Formula  System  Method  Remark  Result
5L WS2 (AbA BcB AbA CaC AbA)  anion positions in capital letters, lowest atomic plane first  r2SCAN+rVV10  -  perpendicular separation of neighbouring atomic planes across the gap between layers 1 and 2 from the bottom 3.130 Å; perpendicular separation of neighbouring atomic planes across the gap between layers 2 and 3 from the bottom 3.120 Å; perpendicular separation of neighbouring atomic planes across the gap between layers 3 and 4 from the bottom 3.121 Å; perpendicular separation of neighbouring atomic planes across the gap between layers 4 and 5 from the bottom 3.131 Å
5-layer stack of MoS2 in AbA BcB CbC AcA CaC stacking  anion positions in capital letters, lowest atomic plane first  rev-vdW-DF2  not checked against measurements  perpendicular separation of neighbouring atomic planes across the gap between layers 1 and 2 from the bottom 3.018 Å; perpendicular separation of neighbouring atomic planes across the gap between layers 2 and 3 from the bottom 3.040 Å; perpendicular separation of neighbouring atomic planes across the gap between layers 3 and 4 from the bottom 3.017 Å; perpendicular separation of neighbouring atomic planes across the gap between layers 4 and 5 from the bottom 3.042 Å
4-layer stack of BN in Ab Ba Ab Ba stacking  anion positions in capital letters, lowest atomic plane first  r2SCAN+rVV10  -  perpendicular separation of neighbouring atomic planes across the gap between layers 1 and 2 from the bottom 3.286 Å; perpendicular separation of neighbouring atomic planes across the gap between layers 2 and 3 from the bottom 3.272 Å; perpendicular separation of neighbouring atomic planes across the gap between layers 3 and 4 from the bottom 3.286 Å
5-layer stack of WSe2 in AbA BaB CbC BaB AbA stacking  anion positions in capital letters, lowest atomic plane first  optB86b-vdW  not checked against measurements  perpendicular separation of neighbouring atomic planes across the gap between layers 1 and 2 from the bottom 3.187 Å; perpendicular separation of neighbouring atomic planes across the gap between layers 2 and 3 from the bottom 3.199 Å; perpendicular separation of neighbouring atomic planes across the gap between layers 3 and 4 from the bottom 3.199 Å; perpendicular separation of neighbouring atomic planes across the gap between layers 4 and 5 from the bottom 3.187 Å
stack of α-In2Se3-type In2S3 (fourfold side up), α-In2Se3-type In2S3 (fourfold side down) and α-In2Se3-type In2S3 (fourfold side up) (bottom to top) in AcBbA BcCaB CbAaC stacking  anion positions in capital letters, lowest atomic plane first  DFT (LDA)  not checked against measurements  perpendicular separation of neighbouring atomic planes across the gap between layers 1 and 2 from the bottom 2.825 Å; perpendicular separation of neighbouring atomic planes across the gap between layers 2 and 3 from the bottom 2.763 Å
a stack of MoSe2, WSe2 and MoSe2 (bottom to top) in AbA BcB CbC stacking  sites lettered from the bottom, anions in capitals, strained to a common lattice  rev-vdW-DF2  not checked against measurements  perpendicular separation of neighbouring atomic planes across the gap between layers 1 and 2 from the bottom 3.173 Å; perpendicular separation of neighbouring atomic planes across the gap between layers 2 and 3 from the bottom 3.169 Å
van der Waals stack of 3 MoSe2 monolayers in AbA/BcB/AbA registry  anion positions in capital letters, lowest atomic plane first  r2SCAN+rVV10  -  perpendicular separation of neighbouring atomic planes across the gap between layers 1 and 2 from the bottom 3.248 Å; perpendicular separation of neighbouring atomic planes across the gap between layers 2 and 3 from the bottom 3.248 Å
4-layer stack of H-MoTe2 in AbA CaC BcB CbC stacking  anion positions in capital letters, lowest atomic plane first  rev-vdW-DF2  not checked against measurements  perpendicular separation of neighbouring atomic planes across the gap between layers 1 and 2 from the bottom 3.441 Å; perpendicular separation of neighbouring atomic planes across the gap between layers 2 and 3 from the bottom 3.445 Å; perpendicular separation of neighbouring atomic planes across the gap between layers 3 and 4 from the bottom 3.404 Å